MgZnO₂ [R3m], -0.5% biaxial strain parallel to (0001); PET-OMAD-S (machine-learned potential); cell volume per atom: 12 Å^3/atom
Ti₂Si [Immm]; PET-OMAD-S (machine-learned potential) (remark: doubtful: it relaxed to a cell whose proportions differ from the given one's by over 8%); ΔH_f: -0.5 eV per atom
SnGe₃Si₆ [I-4m2]; PET-MAD-S 1.6 (machine-learned potential); B_0: 76 GPa
SrZn₂Y [Fm-3m]; PBEsol; ΔH_f: -0.2 eV per atom